DFT results

PtAl2 (Fm-3m), Pd diffusion by exchange with a vacancy, substitutional on the Al site, paired with an Al vacancy, chemical potentials limited by the elemental phases or spontaneous vacancy formation, competing compounds neglected
functional: RPBE on r2SCAN geometries
remark: the same calculation in r2SCAN missed its lab check; diffusion in real samples may be far faster
Ea for diffusion, equilibrium cv, Pt-rich: 1.56 eV
Ea for diffusion, equilibrium cv, Al-rich: 2.88 eV